[r²SCAN] MoPt3 in No. 194: lowest optical phonon at the zone centre (negative if imaginary) = 70.97 cm⁻¹
[PBEsol] zinc metastannate (ZnSnO3) in No. 12: lowest optical phonon at the zone centre (negative if imaginary) = 72.66 cm⁻¹
[PBEsol] Ti4ZrCu in No. 123: lowest optical phonon at the zone centre (negative if imaginary) = 89.75 cm⁻¹
[rVV10] InGaSSe in P63mc, +0.75% shear strain between [1-100] and [0001]: lowest optical phonon at the zone centre (negative if imaginary) = 17.37 cm⁻¹
[HSE06] KRbIn2As2O in No. 8, +1.5% shear strain between [010] and [100]: lowest optical phonon at the zone centre (negative if imaginary) = 60.10 cm⁻¹
[PBEsol] TeSe3O12 in No. 3, +3% shear strain between [001] and [010]: lowest optical phonon at the zone centre (negative if imaginary) = 63.68 cm⁻¹
[r2SCAN+D3(BJ)] vanadium disulfide (VS2) in No. 186 (remark: not the ground state; doubtful): lowest optical phonon at the zone centre (negative if imaginary) = 32.81 cm⁻¹
[PBEsol] stannite CZTSe, -2.4% uniaxial strain along [110]: lowest optical phonon at the zone centre (negative if imaginary) = 55.68 cm⁻¹
[vdW-DF2] K2CaHfS4 in No. 10: lowest optical phonon at the zone centre (negative if imaginary) = -25.17 cm⁻¹
[HSE06] LiNi7 in No. 225, on the lattice of PtNi7: lowest optical phonon at the zone centre (negative if imaginary) = 120.7 cm⁻¹
[PBEsol+U] Na2NiO2 in No. 164 (remark: doubtful): lowest optical phonon at the zone centre (negative if imaginary) = 125.8 cm⁻¹
[PBEsol] PdPt5Cu2 in No. 139: lowest optical phonon at the zone centre (negative if imaginary) = 73.31 cm⁻¹
[r²SCAN] LuScSe2O6F2 in No. 6: lowest optical phonon at the zone centre (negative if imaginary) = 54.01 cm⁻¹, mean electronic relative permittivity = 3.082, long-wavelength refractive index (mean over directions) = 1.756
[PBEsol] SrIr2O6 in No. 162, +1.8% shear strain between [11-20] and [1-100]: lowest optical phonon at the zone centre (negative if imaginary) = 111.2 cm⁻¹
[HSE06] Hf4PtCu in No. 123: lowest optical phonon at the zone centre (negative if imaginary) = 56.63 cm⁻¹
[PBEsol] Hf2RuCu in No. 225, +1.6% uniaxial strain along [110], other dimensions held: lowest optical phonon at the zone centre (negative if imaginary) = 105.3 cm⁻¹
[SevenNet-l3i5 (machine-learned potential)] SrAuZn2Sn in No. 107: lowest optical phonon at the zone centre (negative if imaginary) = 19.15 cm⁻¹
[SevenNet-l3i5 (machine-learned potential)] Sr2AgAuCo2Si4 in No. 21: lowest optical phonon at the zone centre (negative if imaginary) = 45.79 cm⁻¹
[PBEsol] ZnCo3Al2 in P4/mmm: lowest optical phonon at the zone centre (negative if imaginary) = 158.8 cm⁻¹, resistivity from phonons at 300 K (in the basal plane) = 4.680 μΩ cm, resistivity from phonons at 300 K (along c) = 6.664 μΩ cm, electron-phonon coupling constant λ = 0.063, electrons' mean free path at 300 K = 32.06 nm
[PBEsol] HfTi2Cu2NiAl3 in No. 38: lowest optical phonon at the zone centre (negative if imaginary) = 125.0 cm⁻¹, electron-phonon coupling constant λ = 0.236, electrons' mean free path at 300 K = 4.652 nm
[PET-OMat-S (machine-learned potential)] BeAl2SiAs4 in I-42m: lowest optical phonon at the zone centre (negative if imaginary) = 108.1 cm⁻¹
[PET-MAD-S 1.6 (machine-learned potential)] La2PdSi3 in Pmm2: lowest optical phonon at the zone centre (negative if imaginary) = 72.15 cm⁻¹
[PBEsol] Al6PAs5 in No. 115, at 4 GPa: lowest optical phonon at the zone centre (negative if imaginary) = 62.62 cm⁻¹, mean lattice thermal conductivity at 300 K = 40.58 W/(m K), lattice thermal conductivity across the c axis at 300 K = 44.09 W/(m K), lattice thermal conductivity along the c axis at 300 K = 33.56 W/(m K), mean lattice thermal conductivity at 300 K with a single isotope of each element = 40.58 W/(m K)
[r²SCAN] FrRb2Ag3P2 in No. 166: lowest optical phonon at the zone centre (negative if imaginary) = 43.11 cm⁻¹, mean electronic relative permittivity = 6.396, long-wavelength refractive index (mean over directions) = 2.529